Calculated properties

* CoSi contact to BeTe(001): r²SCAN with HSE06 band edges (remark: this method failed a lab check: a barrier's change between two contacts on one III–V crystal; this method failed a lab check: a barrier's change between two nitrides or other such compounds on Si or Ge) electron barrier 2.09 eV, hole barrier 0.32 eV
* Cu(100) contact to 1L WSe2: r²SCAN+rVV10 with HSE06 band edges (remark: this method failed a lab check: a barrier's change between two contacts, against spectra) electron barrier 0.717 eV, hole barrier 1.033 eV